Computed values

1. Ba₂AuCuAs₂ [P6̄m2], cadmium replacing copper, 1 out of 4: DFT-r2SCAN DOS within ~0.4 eV of EF 0.303 states/eV per atom
2. Mg8In3 [C2/m]: DFT (LDA) DOS within ~0.4 eV of EF 0.407 states/eV per atom
3. L12 Fe₃Pt [Pm3̄m], indium replacing iron, 1 out of 24: HSE12 (remark: doubtful: the cells may be in different spin or electronic states, so their differences needn't come from the stated change) DOS within ~0.4 eV of EF 0.296 states/eV per atom, spin polarisation near the Fermi level -43.87 %, net spin magnetic moment per cell 73.95 μB
4. V₂MoSi [P4₂/mmc], hafnium replacing vanadium, 1 out of 16: HSE12s (remark: doubtful: the average over energy may be far from the value at the Fermi level itself, and can even change the other way) DOS within ~0.4 eV of EF 0.570 states/eV per atom
5. SnSi₂Ge₃ [P2₁], neutral tin antisite on the germanium site (next to 1 Si and 3 Sn), cell size N_atoms = 24: HISS DOS within ~0.4 eV of EF 0.051 states/eV per atom
6. Y₆ZnTe₂ [P6̄2m]: HSE12 DOS within ~0.4 eV of EF 0.825 states/eV per atom
7. NbIr3 [Pm-3m], Ti substituting for Ir, 1 in 24: DFT-PBEsol DOS within ~0.4 eV of EF 0.478 states/eV per atom
8. IrAl₃ [P6₃/mmc], bismuth replacing iridium, 25% Bi doping: DFT-PBEsol DOS within ~0.4 eV of EF 0.270 states/eV per atom
9. W₄Al₃InO₁₆ [P1̄]: DFT-r2SCAN DOS within ~0.4 eV of EF 0.429 states/eV per atom, ΔE_mix vs. I41/a WAlO₄ and I41/a WInO₄ 28.05 meV atom⁻¹
10. Ba2SrZn2Ga2 [R-3m]: MS1 DOS within ~0.4 eV of EF 0.801 states/eV per atom
11. Sr₂PbGe₂ [Cmmm], neutral lead vacancy, cell size N_atoms = 30: r²SCAN+rVV10 DOS within ~0.4 eV of EF 0.393 states/eV per atom
12. Ba₂WAlO₆ [Fm3̄m]: DFT-PBEsol DOS within ~0.4 eV of EF 0.428 states/eV per atom
13. InCu₃Ni₂Sn₂ [C2/m]: DFT-r2SCAN (remark: doubtful: the cells may differ in a second way, such as a distortion that only some of them made, so their differences needn't come from the stated change) DOS within ~0.4 eV of EF 0.312 states/eV per atom
14. HfZr₃Se₆Te₂ [P3m1]: DFT-r2SCAN DOS within ~0.4 eV of EF 0.188 states/eV per atom
15. GaGeSb [R3̄m], neutral gallium antisite on the antimony site, cell size N_atoms = 24: r²SCAN+SOC DOS within ~0.4 eV of EF 0.198 states/eV per atom
16. TiTaWRu [P4mm]: HSE12 DOS within ~0.4 eV of EF 0.404 states/eV per atom
17. RhCoNi₄Al₆ [Pmm2], neutral cobalt antisite on the aluminum site (next to 6 Al, 2 Co, 4 Ni and 2 Rh), cell size N_atoms = 24: r²SCAN+rVV10 DOS within ~0.4 eV of EF 0.457 states/eV per atom, spin polarisation near the Fermi level -12.88 %, largest local spin magnetic moment μ_spin 1.866 μB
18. orthorhombic PtSi [Pnma], Re substituting for Pt, 1 in 16: r²SCAN+SOC DOS within ~0.4 eV of EF 0.236 states/eV per atom
19. MnAl [Pm3̄m], silver replacing aluminum, 1 out of 16: DFT-PBEsol DOS within ~0.4 eV of EF 0.949 states/eV per atom, spin polarisation near the Fermi level -67.94 %, net spin magnetic moment per cell 31.42 μB, largest local spin magnetic moment μ_spin 2.057 μB
20. InSbSe4 [P2/m], Br substituting for Se (next to 2 In, 1 Sb and 1 Se), 1 in 16: r²SCAN+D3(BJ) (remark: doubtful: it relaxed to a cell whose proportions differ from the given one's by over 8%) DOS within ~0.4 eV of EF 0.220 states/eV per atom
21. MnPd₁₂Au₃ [P4/mmm], neutral gold vacancy (site 2 of 2), cell size N_atoms = 32: DFT-r2SCAN DOS within ~0.4 eV of EF 1.002 states/eV per atom, spin polarisation near the Fermi level -12.50 %, largest local spin magnetic moment μ_spin 4.309 μB
22. NbVSb4 [Cm]: r²SCAN+SOC DOS within ~0.4 eV of EF 0.307 states/eV per atom
23. TaWMo₃ [I4mm], vanadium replacing tungsten, 1 out of 5: DFT-HSE06 DOS within ~0.4 eV of EF 0.318 states/eV per atom
24. CaRh₆As₄ [P6̄m2], bismuth replacing arsenic (9-fold site), 1 out of 12: optB88-vdW DOS within ~0.4 eV of EF 0.496 states/eV per atom
25. BaSr₂Ca₃ [P4/mmm], magnesium replacing strontium, 1 out of 8: r²SCAN+SOC DOS within ~0.4 eV of EF 1.354 states/eV per atom
26. HfTiMoC₂N [Imm2]: r²SCAN+SOC DOS within ~0.4 eV of EF 0.353 states/eV per atom
27. Y₂Pt₃AuAl₄ [P4̄m2], neutral gold antisite on the yttrium site, cell size N_atoms = 30: r²SCAN+rVV10 DOS within ~0.4 eV of EF 0.494 states/eV per atom
28. Y8GaTe4S3 [R-3m], Se substituting for Te (site 1 of 2), 1 in 8: DFT (LDA) DOS within ~0.4 eV of EF 0.393 states/eV per atom
29. Ca₂Pt₅P₂ [P4/mmm], zirconium replacing calcium (16-fold site), 1 out of 8: DFT-r2SCAN DOS within ~0.4 eV of EF 0.280 states/eV per atom
30. NbPtGe [P6̄m2], neutral germanium antisite on the niobium site, cell size N_atoms = 36: LAK DOS within ~0.4 eV of EF 0.564 states/eV per atom
31. CaIn₆Sn [P4/mmm], neutral indium vacancy (site 2 of 2), cell size N_atoms = 32: DFT (LDA) DOS within ~0.4 eV of EF 0.457 states/eV per atom
32. TiSn3SAsSe6 [Cm], far pair: BEEF-vdW DOS within ~0.4 eV of EF 0.345 states/eV per atom